Calculated properties

Within r2SCAN+rVV10, H-adsorbed GaN(101̄0) (θ = 2.0 H/nm², initially adsorbate-free surface) (0.99 nm^2 surface supercell) is found to have a VBM of the upper half of the slab vs. vacuum of -5.85 eV and a LUMO energy of the top half of the slab with respect to the vacuum level of -3.80 eV.

Within rev-vdW-DF2, the reaction AlCl3* → AlCl2* + Cl* on Al/Ir-terminated IrAl(110) precovered with 9.8 F per nm² (1.02 nm² cell) (remark: this method missed its lab check on clean surfaces' barriers; the surface itself rearranges; the layer rearranges into a lower form than its reference; an adsorbed state may be short-lived; it may split as it lands; the layer has a lower arrangement that the search missed; counts from the reactant's rearranged layer; the search may have missed a lower arrangement of the layer; may include a further rebuilding of the surface) is found to have a barrier height from the adsorbed reactant to the transition state of 0.07 eV.

Within DD-PBE0, interstitial molecular N₂ in amorphous In-Ga-Zn-O with In:Ga:Zn of 4:2:3 (remark: a learned potential made the glass; not checked against measurements; a lower hop is often missed; one hop doesn't show how mobile it is) is found to have a SD of the minimum one-step N₂ hopping barrier across sites bordering voids (charge state 0) of 0.68 eV.

scandium-doped Hf₀.₇₅Zr₀.₂₅O₂ in the polar Pca2_1 phase, Sc on 12.5% of cation sites with compensating V_O on 3.12% of O sites (σ = 0, single SQS configuration, Hf₂₁Zr₇Sc₄O₆₂) was studied in LDA (remark: not checked against measurements; the polar phase is strongly distorted), where its average ion-clamped dielectric constant ε∞ equals 5.17.

Within PBEsol, the band of the antisymmetric N-H stretch of hydrogen-bonded NH2 bonded to Si (one mode per cell) at the reacting site before the step N-H* + HfCl4 → N-HfCl3* + HCl on a-Si₃N₄ surface model with NH₂ and NH terminations (areal densities of 4.3 and 4.3 nm⁻², respectively) (supercell cross-section 1.2 nm²) (remark: such values missed their lab check in r2SCAN+rVV10; one small patch, and a learned potential made the glass) is found to have an ω_harm of 3540 cm^-1.

Within HSE06-D3(BJ)//r2SCAN+rVV10 with a CCSD(T) cluster correction, the etch step (*O)3SiF + CH3F(g) → (*O)2SiF2 + *OCH3 (CH3F breaking the Si-O back bond) on a-SiO₂ with 4.1 F atoms/nm² (Si site with initial bond lengths Si-F 1.56 Å and Si-O 1.61, 1.62, 1.64 Å, breaking the 1.61 Å bond, 1.45 nm² cell) (remark: r2SCAN+rVV10 missed its lab check on barriers; one patch of a glass that a learned potential made; one site of one small amorphous model; other bonds change too; the surface is metastable, as it has a lower form) is found to have a reaction barrier measured from the adsorbed initial state of 2.92 eV, a transition state energy ETS referenced to the free reactants of 2.62 eV, a reverse activation energy from an intermediate of 1.97 eV and an overall energy barrier (largest rise from any state to a later one) of 2.92 eV.

Solute Ca atoms in Ni₂Si in Pnma, orthorhombic (chemical-potential range limited by precipitation of the pure elements or by vacancies forming spontaneously, without other compounds as competing phases) was studied in PBEsol on r2SCAN geometries (remark: the same calculation in r2SCAN missed its lab check; this route is in doubt), where its equilibrium activation energy for diffusion by the Ni vacancy mechanism, relative to its most stable site (Ni-rich limit) equals 4.20 eV and its activation energy for Ni-vacancy-mediated diffusion at equilibrium under Si-rich conditions, referenced to the most stable site equals 1.56 eV.

An O atom (bonded to 2 Ga and 2 Zn; 2.87 Å from the defect) at an O vacancy (charge +2; the missing O was bonded to 1 Ga and 2 Zn; nearest metals Ga at 2.2 Å, Zn at 2.4 Å, Zn at 2.6 Å, Ga at 3.2 Å and Ga at 3.5 Å) in amorphous multicomponent oxide with In, Ga and Zn cations in a mole ratio of 1:4:1 was studied in r²SCAN (remark: such values missed their lab check; a learned potential made the glass; includes a lasting rearrangement of the glass), where its electric quadrupole coupling constant C_Q of the O-17 nucleus equals 3.45 MHz and its EFG asymmetry parameter η equals 0.65.

Within HSE06 on r2SCAN geometries, an O atom (bonded to 2 In and 1 Ga; 3.28 Å from the defect) at an O vacancy with one H 2.4 Å away (charge -1; as H on metal; the missing O was bonded to 1 In and 2 Ga; the metals nearest to the vacant site are Ga at 1.3 Å, In at 1.9 Å, Ga at 2.2 Å, Ga at 3.6 Å and In at 3.6 Å) in amorphous indium gallium oxide with an atomic In:Ga ratio of 1:1 (remark: such values missed their lab check; a learned potential made the glass; metals trap two of the electrons, and in HSE06 such forms are almost never as stable as charge +1) is found to have an electric quadrupole coupling constant C_Q of the O-17 nucleus of 3.65 MHz.

Within G0W0@ωB97X-D3(BJ)//ωB97X-D3(BJ), gaseous VO2F (name: fluorodioxovanadium) (remark: not checked against measurements) is found to have an ionization energy of occupied level 7, counted from the highest, degenerate levels grouped of 15.4 eV, an ionization energy of occupied level 8, counted from the highest, degenerate levels grouped of 15.8 eV, an ionization energy of occupied level 9, counted from the highest, degenerate levels grouped of 16.3 eV, an ionization energy of occupied level 10, counted from the highest, degenerate levels grouped of 28.9 eV and an ionization energy of occupied level 11, counted from the highest, degenerate levels grouped of 36.1 eV.

Within optB86b-vdW, the HfSSe-on-HfSe₂ bilayer, AbC BcA stacked, with the HfSSe layer ordered Se-Hf-S upward (bottom-up stacking notation, uppercase anions, strained into a commensurate 1×1 cell) (remark: not checked against measurements; sensitive to the choice of valence shells) is found to have a ΔE_stack vs. AbC AbC of 30.00 meV per unit cell and an interlayer spacing d (between the facing atomic planes) of 3.197 Å.

Within binary-encounter-Bethe (BEB) theory on G0W0 levels//ωB97X-D3(BJ), gaseous SiH2(nBu) (name: butyldihydridosilicon) (remark: not checked against measurements) is found to have an electron-impact TICS at 10 eV of 0.308 Å², an electron-impact TICS at 12 eV of 0.729 Å², an electron-impact TICS at 15 eV of 2.58 Å², an electron-impact TICS at 20 eV of 6.45 Å², an electron-impact TICS at 30 eV of 11.8 Å² and an electron-impact TICS at 50 eV of 15.8 Å².

An O atom (bonded to C and Si, and to Si of the surface) of intact adsorbed Si(OEt)4 on clean NiSi(010) (Pnma setting, b the shortest axis) (0.44 nm⁻² coverage) was studied in r2SCAN+rVV10 (remark: the thin slab distorts; the surface is metastable, as it has a lower form), where its interatomic distance between bonded O and C atoms equals 1.50 Å, its interatomic distance between bonded O and Si atoms equals 1.68 Å, its oxygen–silicon bond distance to the surface equals 1.95 Å and its height above the topmost non-hydrogen atom of the adsorbate-free surface equals 1.8 Å.

Si dangling bond with mixed Ge/O/Si backbonding near the interface of a HfO₂/SiO₂ stack on Si₀.₇₅Ge₀.₂₅(001) pseudomorphic to Si (0.6 Å into the Si0.75Ge0.25 from interface 1, the upper (001) face of Si0.75Ge0.25 against SiO2, total charge 0, reaction: Si• + H2O → Si-OH + H) was studied in r2SCAN + transition-state theory with a kT/h prefactor (remark: one path at one site in one model; the released atom ends up bonded, not free; an end point may not be fully relaxed; the path dips below its start; not checked against measurements), where its log10 kf (kf in s⁻¹, ZPE-corrected) at 125 °C equals 11.0 and its log10 kf (kf in s⁻¹, ZPE-corrected) at 400 °C equals 12.0.

An In atom (bonded to 5 O; 3.48 Å from the defect) at an O vacancy holding one H (charge -1; as H on metal; the missing O was bonded to 3 In and 1 Zn; nearest metals In at 2.1 Å, In at 2.1 Å, Zn at 2.2 Å, In at 2.6 Å and Zn at 3.7 Å) in amorphous multicomponent oxide with In, Ga and Zn cations in a mole ratio of 10:1:1 was studied in r²SCAN (remark: such values missed their lab check, which had only other elements; a learned potential made the glass; it may ionize in a larger cell; metals trap two of the electrons, and in HSE06 such forms are almost never as stable as charge +1), where its ¹¹⁵In nuclear quadrupole coupling constant (C_Q) equals -166 MHz and its EFG asymmetry parameter η equals 0.85.

Within PBEsol, Be/Si co-doped zinc-blende GaN (12.5% Be and 12.5% Si, as fractions of cation sites) (σ = 0, single SQS configuration, Ga₃₆Be₆Si₆N₄₈) (remark: not checked against measurements) is found to have a cell parameter a of 4.393 Å.

ClF3 adsorbed on Si(110), with one H on each top Si atom (coverage 0.80 per nm², reacted: split into Cl (on Si) and 3 × F (on Si), 3 Cl-F bonds opened) was studied in r2SCAN+rVV10 (remark: not checked against measurements; other products may be lower), where its reactive adsorption energy E_ads vs. gas-phase adsorbate (more negative = stronger binding) equals -10.94 eV.

Within PBE0-D3(BJ) on r2SCAN+rVV10 geometries, one He atom in vitreous As₂Se₃ (at the minimum-energy site of one simulation cell, centre 3.27 Å from the closest atom of the guest-free glass, closest contact He···Se = 3.38 Å) (remark: not checked against measurements; a learned potential made the glass) is found to have an E(host + dissolved gas) − E(host) − E(free gas) of -0.03 eV.

a bilayer of H-MoSeTe (Se-Mo-Te from the bottom) on H-MoSeTe (Te-Mo-Se from the bottom) in AbA CbC stacking (bottom-up stacking notation, uppercase anions) was studied in HSE06-D3(BJ) on r2SCAN+rVV10 geometries (remark: not checked against measurements; sensitive to the layer spacing, which this method didn't relax), where its relative energy with respect to AbA BaB stacking equals 4.71 meV per unit cell.

Within PBEsol on r2SCAN geometries, an added In atom in a-Y₂O₃ (in charge state +2, EF = (E_VBM + E_CBM)/2, averaged over the most favourable site per cell) (remark: not checked against measurements; a learned potential made the glass; the glass settled further in some cells) is found to have a solution energy referenced to bulk In of 0.88 eV and a formation energy with μ_In set to the energy of an isolated In atom of -1.84 eV.

Within HSE06 on r2SCAN geometries, a Zn atom (bonded to 5 O at 1.98 to 2.19 Å) in amorphous multicomponent oxide with In, Ga and Zn cations in a mole ratio of 1:3:6 (pristine structure from quench run 5) (remark: such values missed their lab check; a learned potential made the glass) is found to have a ⁶⁷Zn quadrupole coupling C_Q (eQV_zz/h) of 9.9 MHz.

A Ni-for-Mg substitution (NiMg) in rocksalt MgO (charge-state-specific ground-state geometry) was studied in HSE06 (remark: the supercell may bias an open shell's anisotropy; not checked against measurements), where its minimum dE_f/dε over defect orientations for biaxial tensile strain in the (001) plane, q = +1, EF at the VBM equals 6 meV/%, its biaxial strain coefficient of the defect formation energy ((001) plane, tensile positive), highest value over all orientations, charge state +1, Fermi energy at the valence-band edge equals 71 meV/%, its lowest slope of formation energy vs. tensile strain among defect orientations, uniaxial stress along [110], charge +1, Fermi level at the valence band maximum equals 3 meV/% and its max ∂E_form/∂ε for [110] uniaxial stress, tension positive, maximum taken over orientations, charge state q = +1, εF = VBM equals 34 meV/%.

Within RPBE, antimony at the Σ3 (110) twist boundary in body-centered cubic molybdenum (1 solute atom per 0.84 nm²) (remark: only its sign in r2SCAN was checked against measurements) is found to have a free-surface minus interface segregation energy per solute atom (Rice-Wang, negative = embrittling), with the most stable site on either fracture surface of -2.42 eV.

gaseous Zr(MeCp)2Me (name: methylbis(methylcyclopentadienyl)zirconium) was studied in G0W0@ωB97X-D3(BJ)//ωB97X-D3(BJ) (remark: not checked against measurements), where its ionization energy of occupied level 19, counted from the highest, degenerate levels grouped equals 23.8 eV, its ionization energy of occupied level 20, counted from the highest, degenerate levels grouped equals 26.7 eV, its ionization energy of occupied level 21, counted from the highest, degenerate levels grouped equals 34.8 eV and its ionization energy of occupied level 22, counted from the highest, degenerate levels grouped equals 35.3 eV.